- triclinic SnZrHf2O8 (P1, no. 1), +2.4% uniaxial deformation along [001], cell otherwise fixed: vdW-DF-C09 E_strain 6.325 meV atom⁻¹, longitudinal stress in uniaxial tension (+) or compression (−) 6.992 GPa
- 1T-HfS2 (P-3m1, no. 164), biaxially strained by +2.4% in the (0001) plane: PBE+D3(BJ) E_strain 12.23 meV atom⁻¹, avg. in-plane stress (+ = tension) 3.747 GPa
- tetragonal Li6O2ClBr (P4/mmm, no. 123), +1.2% strain applied along the [001] axis: PBEsol+D3(BJ) E_strain 0.475 meV atom⁻¹, longitudinal stress in uniaxial tension (+) or compression (−) 1.120 GPa
- Li2TiSiO5 (P4/nmm), +1.5% biaxial strain in the (001) plane: rigid-ion Morse (force field) (remark: doubtful: it relaxed to a cell whose proportions differ from the given one's by over 8%) E_strain 3.197 meV atom⁻¹, avg. in-plane stress (+ = tension) 3.491 GPa
- trigonal ZnHgS2 (P3m1, no. 156), biaxially strained by -0.5% in the (10-10) plane: PET-OMAD-S+D3(BJ) (machine-learned potential) E_strain 0.355 meV atom⁻¹, avg. in-plane stress (+ = tension) -0.524 GPa
- trigonal NiFe2 (P-3m1, no. 164), (10-10) plane strained biaxially by +1.5%, remaining dimensions unchanged: MEAM (force field) E_strain 6.374 meV atom⁻¹, avg. in-plane stress (+ = tension) 5.639 GPa
- ScInAlN3 (I4mm), +1% biaxial strain in the (001) plane: PET-OMat-S (machine-learned potential) E_strain 1.919 meV atom⁻¹, avg. in-plane stress (+ = tension) 2.694 GPa
- InGaO3 (P63/mmc), -1.6% biaxial strain in the (0001) plane: PET-MAD-S 1.6 (machine-learned potential) E_strain 6.293 meV atom⁻¹, avg. in-plane stress (+ = tension) -5.675 GPa
- wurtzite GaAs, -2.25% strain applied along the [11-20] axis: revPBE E_strain 4.109 meV atom⁻¹, longitudinal stress in uniaxial tension (+) or compression (−) -2.278 GPa
- t-Te, biaxially strained by +2.4% in the (0001) plane: PBE+D3 E_strain 4.542 meV atom⁻¹, avg. in-plane stress (+ = tension) 0.869 GPa
- orthorhombic VCrO4, (010) plane strained biaxially by +2.4%, remaining dimensions unchanged: PET-OMat-S (machine-learned potential) (remark: not the ground state) E_strain 11.06 meV atom⁻¹, avg. in-plane stress (+ = tension) 5.743 GPa
- tetragonal CuW (P4/mmm, no. 123), (001) plane strained biaxially by -3%, remaining dimensions unchanged: PET-OMAD-S (machine-learned potential) E_strain 44.33 meV atom⁻¹, avg. in-plane stress (+ = tension) -18.73 GPa
- tetragonal Sn3Si (P-4m2, no. 115), biaxially strained by -1.5% in the (100) plane: PET-OMAD-S (machine-learned potential) E_strain 3.627 meV atom⁻¹, avg. in-plane stress (+ = tension) -1.260 GPa
- trigonal GeSi2 (P-3m1, no. 164), biaxially strained by -3.6% in the (0001) plane: Tersoff (force field) E_strain 36.27 meV atom⁻¹, avg. in-plane stress (+ = tension) -8.030 GPa
- monoclinic GaIn3As2Sb2 (Cm, no. 8), (010) plane strained biaxially by +2.4%, remaining dimensions unchanged: PET-OMat-S (machine-learned potential) E_strain 11.11 meV atom⁻¹, avg. in-plane stress (+ = tension) 2.240 GPa
- trigonal SiGe (P3m1, no. 156), shear strain of +0.75% between the [1-100] and [0001] directions: PBEsol E_strain 0.175 meV atom⁻¹, shearing stress (τ) 0.354 GPa